We ran r²SCAN on Co3AuN [Pm-3m, No. 221] and found that its V/N is 11 Å³/atom.
We ran r²SCAN on K4IrO5 [P-1, No. 2] and found that its V/N is 16 Å³/atom.